formula	symmetry	case	method	result
Si	Fd-3m, cubic	interstitial chlorine atom at the Frank partial dislocation bounding an extrinsic stacking fault, Burgers vector 1/3⟨111⟩, line along ⟨110⟩, fault plane (111), core structure: 5/7 ring, with every atom fourfold, one defect per 15.4 Å of line	r2SCAN	nearest-neighbor distance of Cl at the dislocation core, charge state +1 2.18 Å; Löwdin atomic charge of Cl at the dislocation core (defect charge state +1) -0.07 e; distance of the lowest-energy site from the dislocation core centre, charge state +1 2.6 Å; excess Voronoi cell volume in the defect-free core at its preferred segregation site (charge state +1) 3.8 %
Ru	P63/mmc, hexagonal	chlorine interstitial at an ⟨a⟩ edge dislocation with {10-10} glide plane, 1/3⟨11-20⟩(1-100) slip system, line direction ξ = [0001], 1 defect per 8.5 Å of line length	PBEsol	distance between Cl and its closest neighboring atom at the core 2.24 Å; Löwdin charge on Cl at the dislocation core 0.24 e; separation between the most favourable binding site and the centre of the dislocation core 2.2 Å; excess Voronoi volume of its most stable site in the clean dislocation core 10.7 %
Rh	Fm-3m, cubic	Cl_i at the pure edge dislocation, b = (1/2)⟨110⟩,, 1/2⟨110⟩(111) slip system, dislocation line along ⟨112⟩, one defect every 9.3 Å along the dislocation	PBEsol	distance between Cl and its closest neighboring atom at the core 2.25 Å; Löwdin charge on Cl at the dislocation core 0.21 e; separation between the most favourable binding site and the centre of the dislocation core 1.2 Å; excess Voronoi volume of its most stable site in the clean dislocation core 3.8 %